## methylated amorphous SiO2 with 2.8 Si-CH3/nm² and 1.4 OH/nm² (model of SiOCH), bis(1-dimethylamino-2-propoxo)copper adsorbed, lateral cell area: 1.45 nm²
r2SCAN+rVV10 results
remark: one patch of a glass that a learned potential made; the slab may have a lower form
Δμz of the cell on adsorption, with z along the outward normal and positive meaning positive end outward: 0.36 e Å
ΔZPE for adsorption: 0.04 eV
harmonic entropy change of adsorption, ΔS_ads(250 °C, 1 bar): -215 J/(mol K)